Simulation summary

We ran r2SCAN on KCuSe [P63/mmc, No. 194] and found that its D_calc is 4.18 g/cc, its energy above the lowest-energy combination of other phases is 13 meV per atom and its cohesive energy is 3.23 eV per atom.
We ran r²SCAN+rVV10 on Hg2Cd3Cl10 [R-3m] and found that its D_calc is 4.85 g/cc, its energy above the lowest-energy combination of other phases is 11 meV per atom and its cohesive energy is 2.42 eV per atom.
We ran optB86b-vdW on BaBi2O6 [P-31m] and found that its D_calc is 6.84 g/cc and its energy above the lowest-energy combination of other phases is 17 meV per atom.
We ran r2SCAN on Ce2NiCu [Fm-3m] and found that its D_calc is 7.81 g/cc, its energy above the lowest-energy combination of other phases is 165 meV per atom, its cohesive energy is 4.20 eV per atom and its density of states at the Fermi energy is 1.54 per eV per atom.
When TcPd9As [Pmmm, No. 47] is calculated with r2SCAN, the D_calc is 11.09 g/cc, the energy above the lowest-energy combination of other phases is 48 meV per atom, the cohesive energy is 4.31 eV per atom and the density of states at the Fermi energy is 0.61 per eV per atom.
When ScNi2In [Fm-3m] is calculated with r2SCAN, the D_calc is 7.65 g/cc, the energy above the lowest-energy combination of other phases is 0 meV per atom, the cohesive energy is 4.39 eV per atom and the density of states at the Fermi energy is 0.58 per eV per atom.
When CeOs2RhB2 [Cmmm, No. 65] is calculated with r2SCAN, the D_calc is 13.34 g/cc, the energy above the lowest-energy combination of other phases is 16 meV per atom, the cohesive energy is 6.88 eV per atom and the density of states at the Fermi energy is 0.79 per eV per atom.
When L10 TaIr is calculated with PBE, the D_calc is 19.24 g/cc, the cohesive energy is 8.33 eV per atom and the density of states at the Fermi energy is 0.73 per eV per atom.
When ZnBeO2 [Pmc21, No. 26] is calculated with r²SCAN+rVV10, the D_calc is 4.91 g/cc and the cohesive energy is 5.10 eV per atom.
When CaNiF6 [R-3] is calculated with r2SCAN, the D_calc is 3.46 g/cc, the energy above the lowest-energy combination of other phases is -95 meV per atom and the cohesive energy is 4.18 eV per atom.
When Sn2SiO4 [Ima2] is calculated with r²SCAN+rVV10, the D_calc is 4.53 g/cc, the energy above the lowest-energy combination of other phases is 88 meV per atom and the cohesive energy is 5.36 eV per atom.
When UOsB4 [Cmmm, No. 65] is calculated with r2SCAN, the D_calc is 12.70 g/cc, the energy above the lowest-energy combination of other phases is -30 meV per atom, the cohesive energy is 6.92 eV per atom and the density of states at the Fermi energy is 0.45 per eV per atom.